DFT results

We ran r2SCAN on SrPdPtGe2 in P4/nmm and found that its ΔE$_{f}$ is -0.81 eV per atom.

We ran r2SCAN on Sc5Co4Al in P4/mmm and found that its ΔE$_{f}$ is -0.35 eV per atom.